Calculated properties

When monoclinic Ti2Rb2O5 in C2/m, No. 12 is calculated with HSE06, the calculated band gap is 5.3 eV.

We ran r2SCAN on Si in dilute solid solution in rhombohedral TaHfC2 in R-3m, No. 166 and found that its heat of solution of Si is 2.69 eV, its heat of solution of Si at saturation is 3.29 eV and its change of volume by one atom of Si is -3.5 Å³.

We ran r2SCAN on the (110) surface of orthorhombic BaGe6 in Cmcm, No. 63 and found that its work function is 3.9 eV.

We ran vdW-DF-cx on monoclinic Pb3TeO6 in C2/m, No. 12 (remark: with spin-orbit coupling) and found that its energy above competing phases is 33 meV/atom.

We ran the study of a magnetic slab (r2SCAN) on cubic PbFeCo2 in Fm-3m, No. 225 and found that its calculated gap in the insulating spin channel at the face is 0.00 eV.

When monoclinic TiScSe4 in P2/m, No. 10 is calculated with optB86b-vdW, the formation energy is -1.2 eV per atom.

When Ni_i in tetragonal Ga3CuAs2Te2 in P-4m2, No. 115 is calculated with r2SCAN+rVV10, against HSE06's band edges, the defect's donor level, below the conduction-band bottom is 0.76 eV and the defect's deepest level, from the nearer band edge is 0.17 eV.

We ran r2SCAN on the (01-12) surface of rhombohedral Cr3Mg2LuS8 in R-3m, No. 166 (remark: on (01−12), next to Cr and S) and found that its energy of H2's fragments side by side in r2SCAN is 0.59 eV.

When triclinic RuBiO5 in P1, No. 1 is calculated with r2SCAN+rVV10, the volume is 16 Å³ per atom.

We ran r2SCAN+D4 on ZrS3 in P21/m and found that its bulk modulus is 39 GPa.

When CaMgTl in Pnma is calculated with r2SCAN+rVV10, the density is 5.51 g/cm³, the energy above competing phases is 12 meV/atom, the cohesive energy is 2.50 eV/atom and the states at Fermi level is 0.62 per eV per atom.

We ran r2SCAN on Ag2HgSiSe4 in I-42m and found that its shear modulus is 14 GPa and its Young's modulus is 38 GPa.

We ran r2SCAN+rVV10 on rhombohedral Bi3O3S in R-3, No. 148 and found that its elongation of the equilibrium shape is 1.19, its flatness of the equilibrium shape is 1, its share of the equilibrium shape on its main form of face is 34 %, its mean surface energy of the equilibrium shape is 0.381 J/m², its formation energy of a 5 nm particle is -0.919 eV per atom and its sphericity of the equilibrium shape is 0.93.

We ran r2SCAN+rVV10 on Ag2ZnSnS4 in I-4 (elements: Ag and Sn) and found that its energy of the cheapest swap of Ag and Sn is 2.87 eV.

We ran r2SCAN+rVV10, against HSE06's band edges on Ge_Se in orthorhombic ordered CdSe0.25S0.75 in Pmn21, No. 31 and found that its defect's donor level, below the conduction-band bottom is 1.14 eV, its defect's acceptor level, above the valence-band top is 1.47 eV and its defect's deepest level, from the nearer band edge is 0.90 eV.

When PrAsO3 in P21/c is calculated with r2SCAN+rVV10, the density is 6.05 g/cm³ and the energy above competing phases is -53 meV/atom.